trigonal Ti10GeSb6 (#162), 121Sb Mössbauer spectrum | r2SCAN meta-GGA | isomer shift (IS) at the Sb site relative to InSb: 1.97 mm/s | quadrupole coupling eQV_zz at the Sb site: -4.39 mm/s | EFG tensor eigenvalue V_zz for Sb: 10.0 ×10²¹ V/m² | electric field gradient asymmetry η at the antimony nucleus: 0.83
SrMg4Au2 (P42/mnm) | r2SCAN meta-GGA | mean Bader basin volume V_Bader of Sr: 20.5 Å^3 | mean Bader basin volume V_Bader of Mg: 9.8 Å^3 | mean Bader basin volume V_Bader of Au: 50.2 Å^3